Computed values

With r2SCAN, we obtain for substitutional zinc adjacent to a silicon self-interstitial in Si (silicon) (net spin 0 μB at charge +2 and 1 μB at charge +1) (remark: it has rearranged away from the named sites; this method missed its lab check) a (+2/+1) double donor level above the valence band of 0.01 eV and a (+2/+1) double donor level below the conduction band of 0.76 eV.